r2SCAN+U gives LiNiNbO4 (P4322) a bulk modulus of 123 GPa.